With GGA-PBEsol, we obtain for Ru2Cu (Fm-3m) a formation energy of 1.1 eV per atom.
With GGA-PBE, we obtain for Pb2BiTaS6 (C2/m) a formation energy of -0.5 eV per atom.